DFT results

orthorhombic BaPd2Al5 (Immm) by PET-OMat-S (machine-learned potential) => lowest ω_opt(Γ) (< 0 if imaginary) 70.88 cm⁻¹
monoclinic AgIn8Bi2 (C2/m), -3.6% biaxial strain in the (100) plane, other dimensions held by PBEsol => average nearest-neighbor distance 3.011 Å, minimum first-shell distance around Bi 3.161 Å, longest Bi–neighbour distance in the first coordination sphere 3.847 Å
ScIn2AlGaN5 (Cm) by r²SCAN+D3(BJ)-ATM+SOC => V/N 13.2 Å3/atom
monoclinic LiY2RuO6 (P21/c) by r2SCAN => net spin moment 0.30 μ_B/atom